1. α-cristobalite SiO2(101) with 4.9 OCH3 per nm², reaction SiMe3(NMe2) → SiMe3* + NMe2* (opening one of the surface's Si-O bonds; SiMe3(NMe2) = (dimethylamino)trimethylsilane), 1.63 nm² cell: rev-vdW-DF2//r2SCAN+rVV10 (remark: not checked against measurements) reaction energy (from the separated reactants to the adsorbed products, with the surface annealed) 2.20 eV
2. amorphous Al2O3 surface with an OH density of 7.2 nm⁻², reaction [C6H5S]* + MoCl5 → Cl* + [C6H5S]MoCl4 at a full inhibitor layer of benzenethiol (bound by PhSH + OH* → C6H5S* + H2O; 2.7 per nm²), surface cell area 1.11 nm²: r2SCAN+rVV10 (remark: not checked against measurements; one patch of a glass that a learned potential made; the slab has a lower form) reaction energy (from the separated reactants to the separated products) -0.71 eV
3. reaction N(CH3)2* + HI* → HN(CH3)2* + I* on Mo(110): rev-vdW-DF2 (remark: not checked against measurements) reaction energy (each species adsorbed separately) -1.69 eV
4. the reaction C2H6* → C2H5* + H* on Mo/N-terminated β-Mo2N(001): r2SCAN+rVV10//rev-vdW-DF2 (remark: not checked against measurements) reaction energy (each species adsorbed separately) -0.13 eV